Calculated properties

Compound; System; Theory; Remark; Result
unsupported 8-cation-layer ZrO2 (100) slab cleaved from the tetragonal P42/nmc phase; indexed on a 3.6 × 3.6 × 5.2 Å cell, with 5 H2O taken up on each face per 37 Å² cell; LDA on r2SCAN+rVV10 geometries; the same calculation in r2SCAN+rVV10 missed its lab check; surface energy per unit area (mean of both faces, relative to the crystal and free H2O at 0 K) -1.46 J m⁻²
unsupported 8-cation-layer (101) slab cleaved from ferroelectric o-HfO2 (Pca21); polar axis c, in-plane lattice relaxed, with areas as cut, with 1 × (OH⁻ added on the positive face and H⁺ added on the negative face) per 36 Å² cell; PBEsol on r2SCAN+rVV10 geometries; not checked against measurements; "surface energy per unit area (mean of both faces, relative to the crystal and free H2O at 0 K) 1.16 J m⁻²; E_rel w.r.t. monoclinic P21/c bulk and H2O(g) at 0 K 390.3 meV per cation; energy of the uncleaved crystal above the bulk monoclinic phase (space group P21/c) 60.0 meV per cation"